Simulation summary

The Cl-P pair (Cl on Cu's site and P on Cu's site) in Cu (Fm-3m) (108-site supercell) was studied in RPBE on rescaled r2SCAN geometries (remark: not checked against measurements; the two sharing one site, which wasn't tried, may be lower; only an order of magnitude, with no vibrational entropy), where its log10 of the equilibrium pairing constant (the pairs' concentration over the product of the lone atoms', all per host atom, in dilute solution at 100 °C) equals 3.6 and its log10 of the equilibrium pairing constant (the pairs' concentration over the product of the lone atoms', all per host atom, in dilute solution at 400 °C) equals 2.5.